r2SCAN run on Ga8Y3 in C2/m, no. 12 finished: mean Bader charge (Y) = 1.62 e, mean Bader charge (Ga) = -0.61 e
r2SCAN run on WNi9Ge2 in P4/mmm finished: mean Bader charge (W) = 0.84 e, mean Bader charge (Ni) = -0.13 e, mean Bader charge (Ge) = 0.15 e
r2SCAN run on FeBa2N2 in C2/m, no. 12 finished: mean Bader charge (Ba) = 1.28 e, mean Bader charge (Fe) = 0.70 e, mean Bader charge (N) = -1.63 e
r2SCAN+rVV10 run on chalcopyrite lithium gallium ditelluride in I-42d, no. 122 finished: mean Bader charge (Li) = 0.87 e, mean Bader charge (Ga) = 0.74 e, mean Bader charge (Te) = -0.80 e
r2SCAN+rVV10 run on Sn2CaSrP2 in P4mm, no. 99 finished: mean Bader charge (Sr) = 1.43 e, mean Bader charge (Ca) = 1.48 e, mean Bader charge (Sn) = 0.09 e, mean Bader charge (P) = -1.54 e
r2SCAN run on Ga5AuCa2 in Cmcm, no. 63 finished: mean Bader charge (Ca) = 1.40 e, mean Bader charge (Au) = -1.36 e, mean Bader charge (Ga) = -0.29 e
r2SCAN run on Ru2BaB2 in I4/mmm, no. 139 finished: mean Bader charge (Ba) = 1.32 e, mean Bader charge (Ru) = -0.33 e, mean Bader charge (B) = -0.33 e
r2SCAN run on Mg3AgIn4 in C2/m finished: mean Bader charge (Mg) = 1.41 e, mean Bader charge (Ag) = -1.16 e, mean Bader charge (In) = -0.77 e
r2SCAN run on GaCa2NaF8 in Cmmm, no. 65 finished: mean Bader charge (Na) = 0.91 e, mean Bader charge (Ca) = 1.69 e, mean Bader charge (Ga) = 2.21 e, mean Bader charge (F) = -0.81 e
r2SCAN+rVV10 run on Ba2LaInTe4 in P2/m finished: mean Bader charge (Ba) = 1.40 e, mean Bader charge (La) = 1.74 e, mean Bader charge (In) = 0.50 e, mean Bader charge (Te) = -1.26 e
r2SCAN run on Mg4PdPt5 in Pmmm finished: mean Bader charge (Mg) = 1.62 e, mean Bader charge (Pd) = -0.05 e, mean Bader charge (Pt) = -1.29 e
r2SCAN run on LaSn4 in Imma finished: mean Bader charge (La) = 1.36 e, mean Bader charge (Sn) = -0.34 e